a free-standing (011) film of 5 cation layers cut from polar orthorhombic (Pca21) Hf0.5Zr0.5O2 (polar axis c, Hf and Zr in alternate planes, bare) was studied in r2SCAN+rVV10 (remark: not checked against measurements; includes the effect of the field from its faces' net charge; it may have no barrier to the lower form; only metastable), where its excess normal force per unit width per face along the 5.25 Å cell edge (positive in tension) equals -0.46 N/m, its excess stress per surface transverse to the 5.25 Å cell edge (positive values tensile) equals 3.40 N/m and its magnitude of the excess shear stress per face along the 5.25 Å cell edge equals 1.53 N/m.